[PET-OMat-S (machine-learned potential)] V2Ni (space group I4/mmm, no. 139): min. optical phonon freq. at Γ (imag. as negative) = 176.6 cm⁻¹
[BLYP] Sr4Au3Sb (space group I4/mmm), +1% biaxial strain in the (001) plane: theoretical energy band gap = 0.00 eV
[DD-RSH-CAM] C10H9N3 (space group P-1, no. 2), under 2 GPa pressure: theoretical energy band gap = 4.85 eV
[LDA] CaAg2Ge2 (space group I4/mmm, no. 139), +4.5% (001) biaxial strain, out-of-plane dimension fixed: theoretical energy band gap = 0.00 eV
[MS-B86bl] Sc2IrCrO8 (space group Cmmm, no. 65): N(E) within ~0.4 eV of E_F = 0.375 states/eV per atom, DOS spin polarization near E_F = 39.97 %, maximum local spin moment = 1.738 μB
[HSE06] Ba3Cu2O5 (space group Immm, no. 71): theoretical energy band gap = 0.00 eV
[AM05+SOC] CsReF6 (space group R-3m, no. 166): maximum local spin moment = 1.436 μB, maximum magnitude of the site-projected orbital moment = 0.666 μB
[rMS-RPBEl] CuZn2Ge (space group P6_3/mmc, no. 194), cell parameters taken from IrZn2Ge: theoretical energy band gap = 0.00 eV
[PBEsol] Sr2PtNiO6 (space group R-3, no. 148), (11-20) in-plane biaxial strain of -1%: N(E) within ~0.2 eV of E_F = 0.549 states/eV per atom, energy relative to the unstrained structure = 1.685 meV atom⁻¹, average in-plane stress (σ_xx + σ_yy)/2 (tensile > 0) = -2.215 GPa
[r²SCAN+D3(BJ)] As2Te5 (space group C2/m, no. 12): a-axis lattice constant = 14.02 Å, unit-cell parameter b = 4.010 Å, unit-cell edge length c = 9.470 Å, ρ = 5.927 g cm⁻³, mean nearest-neighbour (NN) spacing = 2.720 Å, β angle of the conventional unit cell = 124.0 deg
[HSE06] CaZrO3 (space group R-3c): ρ = 4.535 g cm⁻³, mean nearest-neighbour (NN) spacing = 2.132 Å, a-axis lattice constant = 5.699 Å, unit-cell edge length c = 14.01 Å, average Ca-site bond length (3 nearest neighbors) = 2.309 Å [measured: CaZrO3 (perovskite type, Pnma): density = 4.621 g/cm³ (X-ray cell volume)]
[ωB97X] TiVO3 (space group R3c, no. 161): theoretical energy band gap = 5.47 eV